Calculated properties

According to r2SCAN+rVV10, a loss peak (mostly the O-H stretch of hydrogen-bonded OH bonded to Si; the lower in wavenumber of 2 such) in the infrared difference spectrum (after less before, reacting groups only, field normal to the surface, 20 cm-1 line width) of the step Hf-O-H* + HfCl4 → Hf-O-HfCl3* + HCl (earlier: HfCl4 binds at O-H and loses Cl as HCl, then H2O replaces the grafted group's Cl with OH, releasing HCl (three times)) on α-cristobalite SiO2(101) slab bearing 4.9 single silanols (≡Si-OH) per square nanometer of surface (1.6 nm² cell) (remark: such values missed their lab check in r2SCAN+rVV10; the product may have lower forms) has an ω_harm of 3331 cm^-1.